First-principles data

* amorphous In-Ga mixed oxide with a molar In-to-Ga ratio of 1:1, In atom (neighbours O at 2.06, 2.07, 2.10, 2.10 and 2.42 Å; nearest metal Ga at 3.02 Å; 3.28 Å from the defect) at interstitial H (charge +1; as a hydroxyl; nearest metals In at 2.7 Å, In at 2.7 Å, In at 2.7 Å, Ga at 3.0 Å and In at 3.3 Å): r²SCAN (remark: such values missed their lab check, which had only other elements; a learned potential made the glass) ¹¹⁵In C_Q -198 MHz, electric field gradient asymmetry parameter 0.50
* a-In–Ga–Zn–O with cation ratio In:Ga:Zn = 2:1:1, In atom (bonded to 6 O at 2.06 to 2.56 Å), pristine structure from quench run 4: LAK on r²SCAN geometries (remark: such values missed their lab check, which had only other elements; a learned potential made the glass) ¹¹⁵In C_Q 276 MHz
* a-InGaZnO4 cooled at a rate of 3 × 10¹² K/s, In atom (bonded to 6 O; 3.43 Å from the defect) at an O vacancy (charge +2; the missing O was bonded to 1 In, 1 Ga and 2 Zn; nearest metals Zn at 2.1 Å, Zn at 2.2 Å, Ga at 2.2 Å, In at 2.3 Å and Ga at 2.9 Å): LAK on r²SCAN geometries (remark: such values missed their lab check, which had only other elements; a learned potential made the glass) ¹¹⁵In C_Q -149 MHz
* amorphous In-Ga mixed oxide with a molar In-to-Ga ratio of 1:2, In atom (with a share of the trapped electrons; neighbours O at 2.07, 2.13, 2.18 and 2.37 Å; nearest metal In at 2.88 Å; 2.19 Å from the defect) at an O vacancy holding one H (charge -1; as H on metal; the missing O was bonded to 4 In; nearest metals In at 2.0 Å, In at 2.1 Å, In at 2.2 Å, In at 2.8 Å and Ga at 3.3 Å): LAK on r²SCAN geometries (remark: such values missed their lab check, which had only other elements; a learned potential made the glass; metals trap two of the electrons, and in HSE06 such forms are almost never as stable as charge +1; the sign means little, as η is near 1) ¹¹⁵In C_Q 249 MHz, electric field gradient asymmetry parameter 0.93